compound	space group	case	method	remark	result
ZrNbGa	I4/mmm	(100) surface, 5.7 Å film	r2SCAN meta-GGA	-	vacuum work function 3.7 eV
(110)-oriented cubic NaO3Cl surface	-	film 9.3 angstroms in thickness	DFT (PBEsol)	-	surface formation energy 0.3 J m⁻²
GaNa2KH6	Fm-3m	-	PBEsol+D3(BJ)	-	formation enthalpy 0.0 eV atom⁻¹
TiHf3S4Se4	P-3m1	O_i^0 defect, 36-site supercell, all Δμ = 0 relative to the elemental phases	SevenNet-l3i5+D3(BJ) (machine-learned potential)	-	energy of formation -2.2 eV
(001)-oriented Ag4BaSb2 surface	P42/mnm	film 11.2 angstroms in thickness	DFT (PBEsol)	-	N(E) within ~0.2 eV of EF 0.255 states/eV per atom
Cd3Ir4Si	Fmmm	-	DFT (PBEsol)	-	N(E) within ~0.4 eV of EF 0.471 states/eV per atom
Al3PdIr2Zr3	-	(10-10) film, ~12 Å thick, indexed on the ordered crystal's axes, outermost Zr replaced by Hf	DFT (PBEsol)	-	average nearest-neighbor distance ⟨dNN⟩ 2.617 Å; height difference Δz between the highest and lowest atoms 10.70 Å; minimum distance d_min from a substitution site to any atom in the rest of the slab 2.616 Å
vanadium dioxide(R)	-	Ge_O defect, substitution level 1/16	r2SCAN meta-GGA	-	N(E) within ~0.4 eV of EF 0.302 states/eV per atom; spin polarisation in the vicinity of the Fermi level 99.96 %; M_tot per cell 12 Bohr magnetons; largest local spin magnetic moment μ_spin 1.427 Bohr magnetons
AgRh4La2As3	P-4m2	Ag_La^0 defect, cell size N_atoms = 30	r2SCAN meta-GGA	-	average outward displacement of the defect's nearest neighbors -0.071 Å; largest displacement of a host atom 1.580 Å
Rh5NiS8	I-4m2	neutral S vacancy (next to 4 Rh), 28-atom cell	r2SCAN meta-GGA	-	average outward displacement of the defect's nearest neighbors 0.015 Å; largest displacement of a host atom 0.098 Å
Sn8Pd7	P2/m	-	PET-MAD-S 1.6 (machine-learned potential)	-	formation enthalpy -0.5 eV atom⁻¹
Pt2YCa	Amm2	-	optB88-vdW	-	N(E) within ~0.2 eV of EF 0.445 states/eV per atom; average vF 5.132 10⁵ m/s
ZnAg2Sr5	Fmmm	-	optB88-vdW	-	N(E) within ~0.4 eV of EF 0.811 states/eV per atom
Sc2NS	P63/mmc	-	DFT (PBEsol)	-	bulk modulus B0 152 GPa
In5Se6	C2/m	Cl_Se defect (site 2 of 2), 16.7% Cl-doped	HSE06 hybrid DFT	-	N(E) within ~0.4 eV of EF 0.005 states/eV per atom
Mn5Ni	P-62m	(10-10) surface, 14.8 Å film	DFT (PBEsol)	doubtful	net magnetic moment μ 0.5 Bohr magnetons per atom
InAlS2	Ima2	(010) surface, 18.0 Å film	HISS	doubtful: it includes the strain energy of another functional's geometry	surface formation energy 0.4 J m⁻²
thallium pentaphosphide (TlP5)	Pmc21	Si_P defect (site 4 of 8), substitution level 1/20	r2SCAN meta-GGA	doubtful	M_tot per cell 0.333 Bohr magnetons; largest local spin magnetic moment μ_spin 0.096 Bohr magnetons
Ga8Te3SeS4	P1	-	PBE0-1/3	-	calculated largest gap near EF 2.494 eV; calculated E_LUMO − E_HOMO 2.494 eV
rubidium hexafluorohafnate (Rb2HfF6)	P-3m1	Na_Rb defect, substitution level 1/6	r2SCAN meta-GGA	-	calculated largest gap near EF 7.958 eV; calculated E_LUMO − E_HOMO 7.958 eV
SrMgPd2Ga	I-4m2	neutral Sr interstitial, 25-atom cell	OFR2	-	N(E) within ~0.4 eV of EF 0.446 states/eV per atom
Pt3Al	I4/mcm	-	HSE06 hybrid DFT	-	N(E) within ~0.4 eV of EF 0.389 states/eV per atom
(001)-oriented NbSr2N3 surface	C2/c	film 18.7 angstroms in thickness	HSE06 hybrid DFT	-	calculated band gap 2.8 eV
TiSrBaSe4	P21/m	Zr_Ti defect, substitution level 1/4	HSE06 hybrid DFT	-	substitution energy -0.2 eV
SnSb2Te4	R-3m	Cd_Sn defect, substitution level 1/4	HSE06 hybrid DFT	doubtful: it includes the strain energy of another functional's geometry	substitution energy -0.2 eV
PtCo8Rh2	C2/m	-	r2SCAN meta-GGA	-	volume 12 Å^3/atom
fluorite-type CoSi2	Fm-3m	Mg substituting for Si, 1 in 16	r2SCAN meta-GGA	-	cell parameter a 5.354 Å; average bond length at the dopant site (4 nearest neighbors) 2.416 Å; relative change in volume per atom 2.227 %
Cu2NaKRb2As2	Pm	-	r2SCAN meta-GGA	-	volume 28 Å^3/atom
GaCuHf2	Fm-3m	-	HSE06 hybrid DFT	-	formation enthalpy -0.3 eV atom⁻¹
BiLi2RbCl6	R-3	-	DFT-LDA	-	average electron effective mass 0.92 m_e
CuYSi	P63/mmc	La_Y defect, substitution level 1/8	DFT (PBEsol)	-	N(E) within ~0.4 eV of EF 0.470 states/eV per atom
(100)-oriented Ga2AuPdCa surface	P4/nmm	film 4.2 angstroms in thickness	r2SCAN meta-GGA	doubtful	vacuum work function 3.7 eV